Simulation summary

We ran HSE06 on orthorhombic Fe-Co-Ni compound FeCo10Ni (space group Pmm2) (remark: doubtful: the cell isn't fully relaxed) and found that its DOS near E_F (about ±0.4 eV) is 0.325 states/eV per atom, its spin polarization near the Fermi level is -25.22 % and its largest local spin magnetic moment μ_spin is 3.260 μ_B.

We ran HSE06 on a (11-20) film of Hf2ZnN (hafnium zinc nitride) (about 10 Å thick (on the ordered crystal's own axes), with Mn for the outermost Zn) (remark: doubtful) and found that its E_vac − E_F is 3.17 eV.

When a (010) slab of orthorhombic IrSbS (space group Pca2_1) (6.0 Å film) is calculated with PBEsol, the surface formation energy is 1.56 J/m2.

When a (110) slab of monoclinic Y-Ir-Zn compound Y8IrZn2 (space group C2/m) (4.8 Å film) is calculated with r2SCAN, the DOS near E_F (about ±0.2 eV) is 1.064 states/eV per atom.

When a neutral interstitial C atom in cubic ordered W0.375Mo0.625 (space group Im-3m) (32-atom cell, W-rich) is calculated with PET-MAD-S 1.6 (machine-learned potential), the formation energy E_f is 1.84 eV.

We ran PBEsol on a Br substitutional on S in tetragonal AgCu2TiS4 (silver copper titanium sulfide) (space group I-42m) (1 in 16) and found that its substitution energy is -0.60 eV.

When triclinic Sr-Ca-Pd-Ir compound Sr4Ca6Pd3Ir (space group P1) is calculated with r2SCAN, the ρ is 4.104 g/cc, the average nearest-neighbor distance is 2.989 Å, the lattice parameter along the a axis is 6.714 Å, the b is 8.443 Å, the c is 8.945 Å and the average nearest-neighbor distance around Ir (CN = 9) is 3.216 Å.

We ran r2SCAN on a S substitutional on Sb in rhombohedral ZnCaSbH (space group R3m) (1 in 8) and found that its substitution energy is -0.19 eV.

When HfZr7S4 (space group Cmc21) (far pair) is calculated with TPSS, the DOS near E_F (about ±0.4 eV) is 0.528 states/eV per atom.

We ran TM on the (100) surface of Mg2Cd3Te5 (space group C2) (20.4 Å film) and found that its ionisation energy is 5.31 eV.

We ran HSE06 on tetragonal YCuSi (yttrium copper silicide) (space group P4/nmm) and found that its DOS near E_F (about ±0.4 eV) is 0.258 states/eV per atom.

When Li substituting for Si in Lu2SiO5 (space group P21/c) (1 in 4) is calculated with HSE06, the substitution energy is 9.87 eV.

We ran PBEsol on a neutral S vacancy in CdHgSTe (space group I212121) (32-atom cell) and found that its calculated largest energy gap near the Fermi level is 0.428 eV and its calculated E_gap (HOMO-LUMO) is 0.428 eV.

When a (101) slab of tetragonal Pd-Zn-Al compound Pd5Zn4Al (space group P4/mmm) (9.0 Å film) is calculated with SG4, the DOS near E_F (about ±0.2 eV) is 0.434 states/eV per atom.

We ran r2SCAN on MnIr3Al2 (space group P-3m1) and found that its DOS near E_F (about ±0.2 eV) is 0.306 states/eV per atom, its spin polarization near the Fermi level is 61.92 %, its arithmetic mean of the Voigt and Reuss shear moduli is 125.7 GPa, its VRH-averaged elastic modulus E is 320.8 GPa, its C11 is 420.6 GPa and its C12 is 162.7 GPa.

We ran PBEsol on a neutral Ta-on-Nb antisite in Ta2NbSb (space group P42/mmc) (32-atom cell) and found that its DOS near E_F (about ±0.4 eV) is 0.564 states/eV per atom.